Simulation summary

At the GGA-PBEsol level, tetragonal (P42/nmc) ZrO2 co-doped with 3.12 at.% Ge and 3.12 at.% Ti (cation basis) (fully relaxed, single Zr30GeTiO64 SQS) (remark: not checked against measurements; the cell is held, and may deform if free) shows a mean optical permittivity of 5.59.
According to r2SCAN+rVV10, the reaction Si-H + H2O → Si-OH + H2 of one molecule with one Si-H bond in hydrogenated amorphous silicon, with 10% H (modelled as H12Si108) (at one 1.5 Å bond picked as typical, with the attacked Si bonded to 2 H and 2 Si, and the leaving H to 1 Si, at the transition state) (remark: a learned potential made the glass) has an imaginary wavenumber with the rest of the glass held still of 1224 cm-1, a distance from the attacked Si to the leaving H of 1.79 Å, a distance from the attacked Si to the molecule's O of 1.83 Å, a distance from the molecule's O to the transferred H of 1.15 Å and a distance from the leaving H to the transferred H of 1.16 Å.
According to r2SCAN+rVV10, HBr-adsorbed a-InGaZnO4 (3.4 HBr/nm², initially bare surface) (periodic surface cell, 1.16 nm² in area) (remark: a rebuilt layer, which a real surface needn't reach; from a provisional projection; one patch of a glass that a learned potential made) has a mean H-O ICOHP (added H bonded to 1 O) of -9.24 eV and a mean H-O bond order ICOBI (added H bonded to 1 O) of 0.77.
According to rev-vdW-DF2//r2SCAN+rVV10, the reaction HfCp(NMe2)3 → Hf(C5H5)(NMe2)2* + NMe2* (HfCp(NMe2)3 = (cyclopentadienyl)tris(dimethylamido)hafnium) at a full inhibitor layer of (dimethylamino)trimethylsilane (bound by SiMe3(NMe2) → SiC5H14N* + ½ H2; 2.0 per nm²) on clean W(110) (1.48 nm² of surface per supercell) (remark: not checked against measurements; from a constrained structure, not a true saddle; the inhibitors move aside, over an unknown barrier) has a transition-state energy (relative to the separated reactants) of 2.39 eV, an activation barrier (from the adsorbed state) of 2.99 eV and a shift of the transition-state energy by the inhibitor (inhibited less uninhibited surface, each at its best site) of 4.77 eV.
According to ωB97X-D3(BJ), gaseous InMe(AsH3)⁺ (doublet, cation of: (arsine)(methyl)indium) has a zero-point energy of 1.618 eV.
According to rev-vdW-DF2, the band of the Ga-N stretch of NH3 bonded to Ga (3 modes per cell) on GaN(0001), with NH2 on three in four of the top Ga atoms and NH3 on the rest (1.0 nm² cell) (remark: the slab has an unscreened polarization field) has a mean length of the stretching bonds of 2.009 Å.
At the r²SCAN level, a Zn atom (neighbours O at 1.93, 2.08, 2.12 and 2.12 Å; H at 1.78 Å; nearest metal In at 3.08 Å; 1.78 Å from the defect) at an O vacancy holding two H (charge 0; as two H on metals; the missing O was bonded to 2 In and 2 Zn; nearest metals Zn at 1.9 Å, In at 2.2 Å, Zn at 2.5 Å, In at 2.5 Å and Zn at 3.0 Å) in amorphous In-Ga-Zn-O (In:Ga:Zn = 3:1:1) (remark: not checked against measurements; a learned potential made the glass; with the core hole its sign may differ) shows an initial-state Zn 1s binding-energy shift (relative to its element's mean in the defect-free film) of 0.68 eV and an initial-state Zn 1s binding-energy shift (relative to the same atom without the defect) of 0.54 eV.
At the r²SCAN level, Cu replacing Al at the coincidence interface of NiAl(110) with O-terminated α-quartz SiO2(0001) (1 solute per 1.74 nm², 15:8 surface unit cell match, twist angle 30°, SiO2 strain 2.9% and 0.8%) (remark: not checked against measurements; an idealized interface, with no sites tried inside the SiO2; the partner has distorted) shows a segregation energy from a substitutional site in bulk NiAl (negative if bound) (most stable site) of -0.16 eV.